Computed values

- C$_{2}$H$_{2}$ adsorbed on the Ir(111)(2×2)-O surface with O in fcc hollows at 1/4 ML, not dissociated, surface concentration 0.98E14 cm-2: r2SCAN+rVV10 (remark: a bond of the surface opens) length of the shortest adsorbate-to-surface C-Ir bond 2.11 Å, length of the shortest adsorbate-to-surface C-O bond 1.26 Å, largest change in C-C bond length on adsorption 0.226 Å, largest C-H bond length change upon adsorption 0.035 Å